Calculated properties

hexagonal BaAgAs in P63/mmc, no. 194
functional: DFT-PBE
remark: doubtful: it includes the strain energy of another functional's geometry
energy of formation: -0.80 eV/atom

anatase TiO2 in I41/amd
functional: SevenNet-0 (machine-learned potential)
energy of formation: -3.09 eV/atom
lab value: formation enthalpy = -939.7 kJ/mol (anatase, 298 K)

monoclinic Bi3AsSe6 in Cm, no. 8
functional: MACE-MPA-0+D3(BJ) (machine-learned potential)
energy of formation: -0.36 eV/atom

In2Ga2Se3S, ultrathin sheet
functional: PBEsol+D3
remark: doubtful: it includes the strain energy of another functional's geometry
energy of formation: -0.49 eV/atom

PtSeS in P21/c
functional: DFT (LDA)
energy of formation: -0.24 eV/atom

BiTaS2Se2 in Cm
functional: DFT (LDA)
remark: doubtful: it includes the strain energy of another functional's geometry
energy of formation: -0.54 eV/atom

Na8TiSn3O12 in C2
functional: WC
remark: doubtful: it includes the strain energy of another functional's geometry
energy of formation: -1.96 eV/atom

monoclinic HZO (HfZrO4) in Pc, no. 7
functional: SevenNet-l3i5+D3(BJ) (machine-learned potential)
energy of formation: -3.50 eV/atom

monoclinic Ga5AlP2As4 in Pm, no. 6
functional: MACE-MPA-0+D3(BJ) (machine-learned potential)
energy of formation: -0.37 eV/atom

MnIrSi in Pnma
functional: PET-OMat-S (machine-learned potential)
energy of formation: -0.55 eV/atom

W2Mo2STe7 in Pm, sheet, 1 layer
functional: PBE+rVV10L
remark: doubtful: it includes the strain energy of another functional's geometry
energy of formation: -0.20 eV/atom

Nb3WS3Se4Te in Cm
functional: MACE-MPA-0 (machine-learned potential)
remark: doubtful: it includes the strain energy of another functional's geometry
energy of formation: -0.80 eV/atom